First-principles data

Q: What does HSE06 give for ZnIr2V (P4/mmm) (biaxially strained by +1% in the (001) plane)?
A: The volume per atom is 14 A^3/atom.